Relaxed structures from a DFT study of the gas-phase reaction HfI4 + Si(OH)(CH3)(OSiH3)2 → Hf(OSi(CH3)(OSiH3)2)I3 + HI; second reactant: a molecular model of a silanol beside a methyl, surface modeled: a low-k organosilicate

They can include metastable forms and fragments. Learned potentials proposed many of the starting structures.

The reactants' complex (1 C, 10 H, 1 Hf, 4 I, 3 O and 3 Si atoms, singlet), relaxed in ωB97X-D3(BJ):
22
pbc="F F F"
Hf 0.426 -2.493 -0.385
I -0.729 -4.88 -0.648
I 3.014 -2.912 0.147
I 0.715 -2.002 -3.059
I -0.322 -2.176 2.272
C -1.024 1.337 -1.992
H -0.434 2.264 -1.923
H -2.082 1.616 -2.112
H -0.699 0.771 -2.876
Si -0.811 0.343 -0.475
O -1.501 -1.188 -0.61
H -2.106 -1.435 0.107
O -1.371 1.091 0.826
Si -0.988 1.512 2.385
H 0.451 1.249 2.621
H -1.255 2.966 2.503
H -1.841 0.761 3.328
O 0.749 -0.194 -0.245
Si 2.191 0.65 -0.009
H 1.778 2.078 -0.035
H 3.1 0.349 -1.129
H 2.741 0.292 1.309
